Calculated properties

1. clean Ir(111) surface, C atom (in C14H17Ru; bonded to H, 2 C and Ru, and to Ir of the surface) of the adsorbed product of the step Ru(EtCp)2 → C14H17Ru* + H* (Ru(EtCp)2 dissociates at a C-H bond of an ethyl's CH3), surface coverage 0.98 nm⁻²: r2SCAN ΔSCF on r2SCAN+rVV10 geometries (remark: not checked against measurements; the product may have lower forms) core-level C 1s binding-energy shift (relative to C bonded to H, 2 C and Ru in gaseous Ru(EtCp)2, the lower in binding energy of 2 such, after adding the adsorbate-free surface's work function) 0.29 eV, initial-state part of the C 1s shift (relative to C bonded to H, 2 C and Ru in gaseous Ru(EtCp)2, the lower in binding energy of 2 such, after adding the adsorbate-free surface's work function) 2.36 eV, final-state (screening) part of the C 1s shift (relative to C bonded to H, 2 C and Ru in gaseous Ru(EtCp)2, the lower in binding energy of 2 such, after adding the adsorbate-free surface's work function) -2.07 eV
2. clean Mo(110) surface, C atom (bonded to 2 H and 2 C) of intact adsorbed CpH, surface coverage 0.89 nm⁻²: RPBE ΔSCF on r2SCAN+rVV10 geometries (remark: not checked against measurements) core-level C 1s binding-energy shift (relative to C bonded to 2 H and 2 C in gaseous CpH, after adding the adsorbate-free surface's work function) -1.58 eV
3. α-cristobalite SiO2(101) surface with 4.9 single silanol groups per nm², C atom (in C7H19HfN2O; bonded to 3 H and N; 3.1 Å above the adsorbate-free surface's top heavy atom) of the adsorbed product of the step O-Hf(NEtMe)3* + MeOH → O-Hf(NEtMe)2(OMe)* + HNEtMe (earlier: Hf(NEtMe)4 binds at O-H and loses NEtMe as HNEtMe), surface coverage 0.61 nm⁻²: HSE06 ΔSCF on r2SCAN+rVV10 geometries (remark: not checked against measurements; the product may have lower forms) carbon 1s core-electron binding-energy shift relative to C bonded to 3 H and N in gaseous Hf(NEtMe)4, averaged over 4 such atoms 0.31 eV
4. hydroxylated (0001) slab of wurtzite ZnO (bridging OH: 5.6 nm⁻²), C atom (in C6H16NSi; bonded to H, N and 2 C; one of 2 alike) of reacted SiH3(NiPr2) (split into C6H16NSi (on O) and H (on Zn)), surface coverage 0.92 nm⁻²: r2SCAN ΔSCF on r2SCAN+rVV10 geometries (remark: not checked against measurements; the slab has an unscreened polarization field; other products may be lower) core-level C 1s binding-energy shift (relative to C bonded to H, N and 2 C in gaseous SiH3(NiPr2)) -1.92 eV, initial-state part of the C 1s shift (relative to C bonded to H, N and 2 C in gaseous SiH3(NiPr2)) -0.92 eV, final-state (screening) part of the C 1s shift (relative to C bonded to H, N and 2 C in gaseous SiH3(NiPr2)) -1.00 eV
5. monoclinic HfO2(-111) hydroxylated to 2.3 bridged and 2.3 terminal OH groups/nm², C atom (in C6H14O3V; bonded to 3 H and C; one of 4 alike) of the adsorbed product of the step O-H* + VO(OiPr)3 → O-VO(OiPr)2* + iPrOH, surface coverage 0.76 nm⁻²: r2SCAN ΔSCF on r2SCAN+rVV10 geometries (remark: not checked against measurements; the product may have lower forms) core-level C 1s binding-energy shift (relative to C bonded to 3 H and C in gaseous VO(OiPr)3) -0.68 eV, initial-state part of the C 1s shift (relative to C bonded to 3 H and C in gaseous VO(OiPr)3) 0.21 eV, final-state (screening) part of the C 1s shift (relative to C bonded to 3 H and C in gaseous VO(OiPr)3) -0.89 eV
6. clean W(110) surface, C atom (in C5H5; bonded to H and 2 C, and to 2 W of the surface) of the adsorbed product of the step CoCp2 → Co(C5H5)* + C5H5*, surface coverage 0.88 nm⁻²: r2SCAN ΔSCF on r2SCAN+rVV10 geometries (remark: not checked against measurements; the product may have lower forms) C 1s BE shift from C with 4 bonded H neighbors in CH4 vapor (WF of the adsorbate-free surface added) -1.66 eV, carbon 1s chemical shift (initial-state part, relative to carbon bonded to 4 H in CH4 vapour, after adding the work function of the surface without adsorbates) 2.65 eV, final-state (FS) term of the C 1s CLS (ref. C bound to 4 H in CH4 gas, adsorbate-free surface WF added) -4.31 eV
7. SiO2 on 4H-SiC(0001) and (000-1), added C atom (bonded to 1 C at 1.37 Å and 2 Si at 1.77 to 1.79 Å; 6.8 Å into the 4H-SiC from the interface at the Si face (0001) of 4H-SiC) at interstitial C (charge 0; spin moment 2 μB; 6.8 Å into the 4H-SiC from the interface at the Si face (0001) of 4H-SiC) in a stack: r2SCAN ΔSCF on HSE06 geometries (remark: atoms' shifts narrowly missed their lab check; one small model of the interface; the mean of any spin-split line) C 1s core-level shift relative to the mean binding energy inside defect-free 4H-SiC -0.40 eV
8. OH-terminated amorphous Ta2O5 (4.7 OH nm⁻²), C atom (in C2H3O2; bonded to 3 H and C) of reacted acetic acid (split into C2H3O2 (on Ta) and H (on O)), surface coverage 0.79 nm⁻²: HSE06 ΔSCF on r2SCAN+rVV10 geometries (remark: not checked against measurements; one small patch, and a learned potential made the glass; the surface is metastable, as it has a lower form; other products may be lower) C 1s XPS chemical shift referenced to the C atom bonded to C and 3 H in the free AcOH molecule -2.03 eV
9. clean Co(0001) surface, C atom (bonded to H and 2 C, and to Co of the surface) of intact adsorbed MgCp2, surface coverage 1.19 nm⁻²: RPBE ΔSCF on r2SCAN+rVV10 geometries (remark: not checked against measurements; partly dissociated, with a bond stretched by over 18%; at best metastable, as a reacted form is lower) core-level C 1s binding-energy shift (relative to C bonded to H, 2 C and Mg in gaseous MgCp2, after adding the adsorbate-free surface's work function) -0.66 eV
10. (0001)-oriented α-Al2O3 with its surface hydroxylated to 15.3 bridging OH per nm², C atom (in a molecule with no bond to the surface; bonded to 3 H and O; one of 3 alike) of intact adsorbed SiPh(OMe)3, surface coverage 0.73 nm⁻²: HSE06 ΔSCF on r2SCAN+rVV10 geometries (remark: not checked against measurements) C 1s core-level shift vs. C bonded to 3 H and O in gas-phase SiPh(OMe)3 -0.59 eV
11. bare CoSi2(111), ending in a Si-Co-Si trilayer, C atom (bonded to 2 H and 2 C; one of 2 alike) of intact adsorbed BuSH, coverage 0.91 per nm²: r2SCAN ΔSCF on r2SCAN+rVV10 geometries (remark: not checked against measurements; the hole is probably overscreened in this small cell) core-level C 1s binding-energy shift (relative to C bonded to 2 H and 2 C in gaseous BuSH, the lower in binding energy of 2 such, after adding the adsorbate-free surface's work function) -0.66 eV, initial-state part of the C 1s shift (relative to C bonded to 2 H and 2 C in gaseous BuSH, the lower in binding energy of 2 such, after adding the adsorbate-free surface's work function) 0.86 eV, final-state (screening) part of the C 1s shift (relative to C bonded to 2 H and 2 C in gaseous BuSH, the lower in binding energy of 2 such, after adding the adsorbate-free surface's work function) -1.52 eV
12. Ru(0001), with a quarter layer of O in hcp hollows (2×2), C atom (bonded to 3 H and Pt; C-Pt 2.12 Å) of intact adsorbed Pt(MeCp)Me3, coverage 0.99 per nm²: r2SCAN ΔSCF on r2SCAN+rVV10 geometries (remark: not checked against measurements; partly dissociated, with a bond stretched by over 18%) C 1s BE shift (adsorbate-free surface WF added, ref. C bonded to 3 H and Pt in MeCpPtMe3 gas) -1.01 eV, initial-state part of the C 1s shift (relative to C bonded to 3 H and Pt in gaseous Pt(MeCp)Me3, after adding the adsorbate-free surface's work function) 1.20 eV, final-state (screening) part of the C 1s shift (relative to C bonded to 3 H and Pt in gaseous Pt(MeCp)Me3, after adding the adsorbate-free surface's work function) -2.21 eV
13. bare, distorted (100) surface of cubic TaN, C atom (bonded to H, C and S, and to Ta of the surface; one of 2 alike) of intact adsorbed thiophene, surface coverage 0.65 nm⁻²: RPBE ΔSCF on r2SCAN+rVV10 geometries (remark: not checked against measurements; the thin slab distorts; the surface is metastable, as it has a lower form; the slab is probably too thin, so it may be 0.4 eV off) core-level C 1s binding-energy shift (relative to C bonded to H, C and S in gaseous thiophene, after adding the adsorbate-free surface's work function) -2.84 eV
14. bare Cu2O(111), C atom (in CH3O3S; bonded to 3 H and S) of reacted MeSO3H (split into CH3O3S (on Cu) and H (on O)), coverage 0.81 per nm²: HSE06 ΔSCF on r2SCAN+rVV10 geometries (remark: not checked against measurements; another termination may be more stable; the surface is metastable, as it has a lower form; includes a rearrangement of the slab; other products may be lower; less sure, as electrons probably drifted into a level that the hole pulls down) ΔBE(C 1s) vs. C bonded to 3 H and S in CH3SO3H(g) -1.23 eV
15. hydroxylated monoclinic ZrO2(-111), with 4.5 bridging OH per nm², C atom (bonded to 2 H, C and I) of intact adsorbed EtI, coverage 0.75 per nm²: HSE06 ΔSCF on r2SCAN+rVV10 geometries (remark: not checked against measurements) core-level C 1s binding-energy shift (relative to C bonded to 2 H, C and I in gaseous EtI) -0.89 eV
16. InP(110) (clean surface), C atom (bonded to 3 H and N; one of 8 alike) of intact adsorbed Hf(NMe2)4, surface coverage 0.68 nm⁻²: HSE06 ΔSCF on r2SCAN+rVV10 geometries (remark: not checked against measurements) core-level C 1s binding-energy shift relative to C bonded to 3 H and N in gaseous Hf(NMe2)4, a mean over 8 such atoms -0.55 eV
17. clean Pd(111) surface, C atom (bonded to H and 2 C, and to Pd of the surface) of intact adsorbed acetylacetone (enol), surface coverage 0.95 nm⁻²: RPBE ΔSCF on r2SCAN+rVV10 geometries (remark: not checked against measurements) core-level C 1s binding-energy shift (relative to C bonded to H and 2 C in gaseous Hacac, after adding the adsorbate-free surface's work function) -0.84 eV
18. pristine (010) facet of Pnma NiSi (smallest lattice constant b), C atom (bonded to 2 H, N and C; one of 6 alike) of intact adsorbed Ta(NtBu)(NEt2)3, surface coverage 0.44 nm⁻²: r2SCAN ΔSCF on r2SCAN+rVV10 geometries (remark: not checked against measurements; the thin slab distorts; the surface is metastable, as it has a lower form) core-level C 1s binding-energy shift (relative to C bonded to 2 H, N and C in gaseous Ta(NtBu)(NEt2)3, a mean over 6 such atoms, after adding the adsorbate-free surface's work function) 0.17 eV, initial-state part of the C 1s shift (relative to C bonded to 2 H, N and C in gaseous Ta(NtBu)(NEt2)3, a mean over 6 such atoms, after adding the adsorbate-free surface's work function) 1.37 eV, final-state (screening) part of the C 1s shift (relative to C bonded to 2 H, N and C in gaseous Ta(NtBu)(NEt2)3, a mean over 6 such atoms, after adding the adsorbate-free surface's work function) -1.20 eV
19. bare zinc-blende ZnS(110), C atom (bonded to H and 2 C) of intact adsorbed acetylacetone (enol), coverage 0.82 per nm²: HSE06 ΔSCF on r2SCAN+rVV10 geometries (remark: not checked against measurements; less sure, as electrons probably drifted into a level that the hole pulls down) C 1s core-level shift with respect to the C bound to H and 2 C atoms in gaseous Hacac 0.50 eV
20. Si(111) with a full monolayer of H, one bound to each top Si atom, C atom (in CH3; bonded to 3 H, and to Si of the surface) of reacted CH2 (turned into CH3 (with H from the slab, on Si)), surface coverage 0.87 nm⁻²: PBEsol ΔSCF on r2SCAN+rVV10 geometries (remark: not checked against measurements; other products may be lower) shift in C 1s core ionisation energy relative to carbon attached to 4 H in CH4 gas -2.08 eV
21. hydroxylated anatase TiO2(001), with 4.7 terminal OH per nm², C atom (bonded to 2 H and 2 C; one of 2 alike) of intact adsorbed butanal, coverage 0.78 per nm²: PBEsol ΔSCF on r2SCAN+rVV10 geometries (remark: not checked against measurements; the real surface's full reconstruction is left out; at best metastable, as a reacted form is lower; a bond of the surface opens) core-level C 1s binding-energy shift (relative to C bonded to 2 H and 2 C in gaseous butanal, a mean over 2 such atoms) -0.49 eV
22. clean β-Ga2O3(010) surface, C atom (in C2H6N; bonded to 3 H and N; C-N 1.46 Å) of reacted SiH(NMe2)3 (split into C4H12N2Si (on Ga and O), H (on Ga) and C2H6N (on Ga)), surface coverage 0.73 nm⁻²: PBEsol ΔSCF on r2SCAN+rVV10 geometries (remark: not checked against measurements; the surface is metastable, as it has a lower form; other products may be lower) ΔE_B(C 1s) relative to gas-phase 3DMAS (C bound to 3 H and N) -0.58 eV
23. clean Pt(111) surface, C atom (in C9H15Pt; bonded to 2 H and C, and to Pt of the surface) of the adsorbed product of the step Pt(MeCp)Me3 → C9H15Pt* + H* (Pt(MeCp)Me3 dissociates at a C-H bond of the ring's methyl), surface coverage 0.94 nm⁻²: RPBE ΔSCF on r2SCAN+rVV10 geometries (remark: not checked against measurements; the program warned about the relaxation's electronic state; the product may have lower forms) core-level C 1s binding-energy shift (relative to C bonded to H, 2 C and Pt in gaseous Pt(MeCp)Me3, C-C 1.43 Å, C-Pt 2.33 Å, after adding the adsorbate-free surface's work function) -0.50 eV
24. clean Cu(111) surface, C atom (in a molecule with no bond to the surface; bonded to H, N and C; one of 2 alike) of intact adsorbed pyrrole, surface coverage 1.14 nm⁻²: PBEsol ΔSCF on r2SCAN+rVV10 geometries (remark: not checked against measurements; a charge-transfer final state, so the main line may lie higher) core-level C 1s binding-energy shift (relative to C bonded to H, N and C in gaseous pyrrole, after adding the adsorbate-free surface's work function) -0.60 eV
25. RuAl(110) (clean surface), C atom (bonded to 2 H, N and C) of intact adsorbed EtNH2, surface coverage 1.00 nm⁻²: RPBE ΔSCF on r2SCAN+rVV10 geometries (remark: not checked against measurements) core-level C 1s binding-energy shift (relative to C bonded to 2 H, N and C in gaseous EtNH2, after adding the adsorbate-free surface's work function) -0.63 eV
26. OH-terminated amorphous InGaZnO4 (6.9 OH nm⁻²), C atom (in C6H17HfN2O; bonded to 2 H, N and C; C-N 1.49 Å, C-C 1.52 Å) of the adsorbed product of the step O-Hf(NEtMe)3* + H2O → O-Hf(NEtMe)2(OH)* + HNEtMe (earlier: Hf(NEtMe)4 binds at O-H and loses NEtMe as HNEtMe), surface coverage 0.86 nm⁻²: r2SCAN ΔSCF on r2SCAN+rVV10 geometries (remark: not checked against measurements; one small patch, and a learned potential made the glass; the surface is metastable, as it has a lower form; the product may have lower forms) C 1s chemical shift referenced to the carbon atom bonded to 2 H, N and C in the free tetrakis(ethylmethylamido)hafnium molecule -0.66 eV, initial-state component of the C 1s CLS relative to C bonded to 2 H, N and C in gaseous TEMAH 0.18 eV, final-state (screening) contribution to the C 1s core-level shift relative to C bonded to 2 H, N and C in gaseous Hf(NEtMe)4 -0.84 eV
27. AlN(0001) slab with three F adatoms per four first-layer Al atoms, C atom (bonded to N and Al of the surface) of reacted CF2 (split into C (on Al and N) and 2 × F (on Al)), surface coverage 1.00 nm⁻²: HSE06 ΔSCF on r2SCAN+rVV10 geometries (remark: not checked against measurements; the slab has an unscreened polarization field; other products may be lower; less sure, as electrons probably drifted into a level that the hole pulls down) shift in C 1s core ionisation energy relative to carbon attached to 2 F in CF2 gas -5.32 eV